Simulation summary

1. Li2SiTe3 (space group Cmc21): r2SCAN+rVV10 with independent particles and r2SCAN+rVV10's gap high-frequency dielectric constant ε∞ in the independent-particle approximation 6.78, variation of the optical absorption onset with polarisation 0.27 eV
2. Cs2CdTiSe4 (space group Imm2): r2SCAN with independent particles and HSE06's gap high-frequency dielectric constant ε∞ in the independent-particle approximation 4.45, V-number 9.8, variation of the optical absorption onset with polarisation 0.22 eV, theoretical maximum solar cell efficiency for a film 500 nm thick 3.1 %, abs. coeff. (589 nm) 0.00 per μm
3. BaCdSbH (space group Pmn21): r2SCAN with independent particles and r2SCAN's gap high-frequency dielectric constant ε∞ in the independent-particle approximation 10.28, variation of the optical absorption onset with polarisation 0.14 eV
4. CsBrF (space group I4/mmm): r2SCAN+rVV10 with independent particles and HSE06's gap high-frequency dielectric constant ε∞ in the independent-particle approximation 3.13, variation of the optical absorption onset with polarisation 1.06 eV, theoretical maximum solar cell efficiency for a film 500 nm thick 0.0 %
5. ThTe2BrCl (space group P-1): an independent-particle absorption spectrum (r2SCAN+D4, shifted to HSE06's gap) high-frequency dielectric constant ε∞ in the independent-particle approximation 7.09, static birefringence Δn (IPA) 0.954, long-wavelength refractive index (IPA) 2.66, computed offset of the absorption edge above Eg 1.07 eV
6. CdInGaTe4 (space group I-4): r2SCAN+rVV10 with independent particles and r2SCAN+rVV10's gap high-frequency dielectric constant ε∞ in the independent-particle approximation 8.93, variation of the optical absorption onset with polarisation 0.22 eV
7. germanium ditelluride (space group I-42d): r2SCAN+rVV10 with independent particles and r2SCAN+rVV10's gap high-frequency dielectric constant ε∞ in the independent-particle approximation 12.03, variation of the optical absorption onset with polarisation 0.01 eV
8. AsTeI (space group P-3m1): r2SCAN+rVV10 with independent particles and HSE06's gap high-frequency dielectric constant ε∞ in the independent-particle approximation 15.76, variation of the optical absorption onset with polarisation 0.07 eV, abs. coeff. (589 nm) 25.16 per μm
9. Y4CdBr12 (space group C2/m): r2SCAN+rVV10 with independent particles and HSE06's gap high-frequency dielectric constant ε∞ in the independent-particle approximation 3.93, variation of the optical absorption onset with polarisation 2.22 eV, theoretical maximum solar cell efficiency for a film 500 nm thick 18.6 %, abs. coeff. (589 nm) 8.55 per μm
10. cesium tin bromide (space group Cmcm): r2SCAN+rVV10 with independent particles and HSE06's gap high-frequency dielectric constant ε∞ in the independent-particle approximation 4.65, variation of the optical absorption onset with polarisation 0.67 eV, theoretical maximum solar cell efficiency for a film 500 nm thick 8.9 %, abs. coeff. (589 nm) 0.00 per μm
11. KB5C (space group Pnma): an independent-particle absorption spectrum (r2SCAN+rVV10, shifted to HSE06's gap) high-frequency dielectric constant ε∞ in the independent-particle approximation 5.95, static birefringence Δn (IPA) 0.038, long-wavelength refractive index (IPA) 2.44, variation of the optical absorption onset with polarisation 1.26 eV, computed offset of the absorption edge above Eg 1.48 eV
12. Ge2SCl2 (space group Cmcm): r2SCAN+rVV10 with independent particles and r2SCAN+rVV10's gap high-frequency dielectric constant ε∞ in the independent-particle approximation 6.90, variation of the optical absorption onset with polarisation 2.28 eV
13. ordered CsBr2.5Cl0.5 (space group P21/m): r2SCAN+rVV10 with independent particles and HSE06's gap high-frequency dielectric constant ε∞ in the independent-particle approximation 4.02, V-number 9.7, variation of the optical absorption onset with polarisation 0.32 eV, abs. coeff. (589 nm) 0.00 per μm
14. rhombohedral cesium germanium tribromide: r2SCAN+rVV10 with independent particles and r2SCAN+rVV10's gap high-frequency dielectric constant ε∞ in the independent-particle approximation 5.45, variation of the optical absorption onset with polarisation 0.12 eV
15. antiferrodistortive STO: r2SCAN with independent particles and HSE06's gap high-frequency dielectric constant ε∞ in the independent-particle approximation 4.97, V-number 18.2, variation of the optical absorption onset with polarisation 0.02 eV, abs. coeff. (589 nm) 0.00 per μm [experiment: SrTiO3 (Pm-3m): electronic permittivity 6.2 (square of refractive index)]
16. CsZnAs (space group C2/m): r2SCAN+rVV10 with independent particles and HSE06's gap high-frequency dielectric constant ε∞ in the independent-particle approximation 6.79, variation of the optical absorption onset with polarisation 0.73 eV, theoretical maximum solar cell efficiency for a film 500 nm thick 21.6 %, abs. coeff. (589 nm) 1.92 per μm
17. Rb3TaSe4 (space group Pnma): r2SCAN+rVV10 with independent particles and HSE06's gap high-frequency dielectric constant ε∞ in the independent-particle approximation 4.41, V-number 9.9, variation of the optical absorption onset with polarisation 0.07 eV, theoretical maximum solar cell efficiency for a film 500 nm thick 1.9 %, abs. coeff. (589 nm) 0.00 per μm
18. Ca4YO4N (space group I4/mmm): r2SCAN+rVV10 with independent particles and HSE06's gap high-frequency dielectric constant ε∞ in the independent-particle approximation 4.24, variation of the optical absorption onset with polarisation 1.15 eV, theoretical maximum solar cell efficiency for a film 500 nm thick 22.1 %, abs. coeff. (589 nm) 4.85 per μm
19. ilmenite-type TiSnO3 (space group R-3): r2SCAN+rVV10 with independent particles and HSE06's gap high-frequency dielectric constant ε∞ in the independent-particle approximation 5.44, variation of the optical absorption onset with polarisation 0.51 eV, theoretical maximum solar cell efficiency for a film 500 nm thick 10.9 %, abs. coeff. (589 nm) 0.00 per μm
20. Zn2SbBF4 (space group P212121): r2SCAN+rVV10 with independent particles and HSE06's gap high-frequency dielectric constant ε∞ in the independent-particle approximation 4.18, V-number 11.1, variation of the optical absorption onset with polarisation 0.19 eV, abs. coeff. (589 nm) 0.00 per μm
21. KAg3S2 (space group Fd-3m): an independent-particle absorption spectrum (r2SCAN, shifted to HSE06's gap) high-frequency dielectric constant ε∞ in the independent-particle approximation 5.66, static birefringence Δn (IPA) 0.000, long-wavelength refractive index (IPA) 2.38, variation of the optical absorption onset with polarisation 0.00 eV, computed offset of the absorption edge above Eg 0.44 eV
22. r-boron nitride, gap: HSE06, wavelength: 589, thickness: 500: r2SCAN with independent particles and HSE06's gap high-frequency dielectric constant ε∞ in the independent-particle approximation 3.59 [experiment: BN (phase not stated): electronic permittivity 4.5]
23. Na2TeI2Cl4 (space group Pnnm): r2SCAN+rVV10 with independent particles and HSE06's gap high-frequency dielectric constant ε∞ in the independent-particle approximation 5.65, variation of the optical absorption onset with polarisation 0.92 eV, theoretical maximum solar cell efficiency for a film 500 nm thick 20.9 %, abs. coeff. (589 nm) 22.70 per μm
24. KAgTe (space group P4/nmm): r2SCAN+rVV10 with independent particles and r2SCAN+rVV10's gap high-frequency dielectric constant ε∞ in the independent-particle approximation 6.69, variation of the optical absorption onset with polarisation 0.44 eV